DFT results

compound; case; theory; remark; mean energy of the second-lowest Ta d level in the conduction band (above the valence band edge) [eV]; bottom of the second-lowest Ta d level in the conduction band (above the valence band edge) [eV]; top of the second-lowest Ta d level in the conduction band (above the valence band edge) [eV]; filling of the second-lowest Ta d level in the conduction band [%]; share on Ta of the second-lowest Ta d level in the conduction band [%]
P42/mnm phase of SnO2 containing 1.7×10²¹ tantalum atoms per cm³ in place of 6.25% of its tin atoms; periodic array of neutral dopants, at the undoped r2SCAN lattice, no spin-orbit coupling; r2SCAN meta-GGA; not checked against measurements; 3.47; 3.37; 3.52; 1; 63
SnO2 (P42/mnm) with Ta on 2.08% of the Sn sites (5.7×10²⁰ cm⁻³); periodic array of neutral dopants, at the undoped r2SCAN lattice, no spin-orbit coupling; LAK on r2SCAN geometries; not checked against measurements; 4.52; 4.27; 4.65; 0.0; 61
InGaZnO4 (R3m) with Ta on 11.1% of the In sites (1.4×10²¹ cm⁻³); crystal with Ga and Zn in separate layers, periodic array of neutral dopants, at the undoped r2SCAN lattice, no spin-orbit coupling; TASK on r2SCAN geometries; "not checked against measurements; its carriers are neither clearly free nor bound"; 4.50; 4.29; 5.02; 0.0; 62
P42/mnm phase of SnO2 containing 1.1×10²¹ tantalum atoms per cm³ in place of 4.17% of its tin atoms; periodic array of neutral dopants, at the undoped r2SCAN lattice, no spin-orbit coupling; TASK on r2SCAN geometries; not checked against measurements; 5.12; 4.69; 5.32; 0.0; 62